Calculated properties

* Ru(0001) (bare) against a-Si<sub>3</sub>N<sub>4</sub> terminated by NH<sub>2</sub> at 4.3 per nm² and NH at 4.3 per nm², initial uptake of bis(ethylcyclopentadienyl)ruthenium after the inhibitor butylamine (100 Pa; a layer with a one-molecule gap in each cell wherever it stays), precursor partial pressure 10 Pa: transition-state theory on optB88-vdW//r2SCAN+rVV10 (no better than guessing on published processes) (remark: r2SCAN+rVV10 missed its lab check on sticking probabilities; first steps on ideal surfaces, not a film's selectivity; one patch of a glass that a learned potential made; the slab has a lower form; this approach missed its lab check on selectivity; uptake on Ru(0001) may be too high; uptake on Si3N4 is rough) log10 of the ratio of the uptake rate on Ru(0001) to that on Si<sub>3</sub>N<sub>4</sub> at 250 °C 17.7, log10 of the ratio of the uptake rate on Ru(0001) to that on Si<sub>3</sub>N<sub>4</sub> at 350 °C 15.5